Simulation summary

Formula  System  Functional  Remark  Result
[Hf(OH)6]²⁻ + C9H7NO ⇌ [Hf(C9H6NO)(OH)5]²⁻ + H2O in water  ligand, in any protonation state: 8-hydroxyquinolinate  LC-ωPBE-D3(BJ)/SMD//B3LYP-D4 with no outer waters  not checked against measurements, and ωB97M-V/SMD's mean absolute error on binding constants is 9.3 log units  base-10 logarithm of the equilibrium constant at 25 °C 1.2
amorphous In-Ga-Zn oxide (In:Ga:Zn = 2:3:1)  O atom (bonded to 1 In and 2 Ga; 2.48 Å from the defect) at an O vacancy (charge +2; the missing O was bonded to 2 In, 1 Ga and 1 Zn; nearest metals In at 2.0 Å, Zn at 2.0 Å, In at 2.4 Å, Ga at 2.6 Å and Ga at 3.6 Å)  r²SCAN  such values missed their lab check; a learned potential made the glass  C_Q(¹⁷O) 5.47 MHz; asymmetry parameter η of the electric field gradient tensor 0.42